First-principles data

Formula & Space group & Case & experimental value & Method & Remark & Result \\
\hline
Bi1 In1 Li2 Te4 & I-42m & - & - & r2SCAN meta-GGA & - & electronic permittivity 10.99 \\
Ru2P & Pnma & no spin & Ru2P (Pnma): density 9.855 g/cm³ (x-ray) & r2SCAN meta-GGA & - & density 9.82 g/cm³; cohesive energy 5.77 eV/atom; states at Fermi level 0.674 per eV per atom \\
Bi1 In1 S4 Tl2 & R-3m & - & - & r2SCAN meta-GGA & without LO-TO splitting & highest zone-center phonon 266 cm-1 \\
B2 Be1 Si1 Th2 & Imm2 & - & - & r2SCAN meta-GGA & - & magnetic moment 0.00 μB/atom \\
chalcopyrite TlCuS2 & I-42d & - & - & r2SCAN+rVV10 & - & magnetic moment 0.00 μB/atom \\
O1 Se1 Zr1 & P4/nmm & - & - & r2SCAN+rVV10 & - & volume 14.9 Å³/atom \\
Bi2 F7 Rb1 & Cmcm & - & - & r2SCAN meta-GGA & - & formation energy -2.68 eV/atom \\
ordered Na0.5Li0.5VO3 & C2/c & - & - & HSE06 hybrid DFT & - & theoretical least direct gap 4.79 eV \\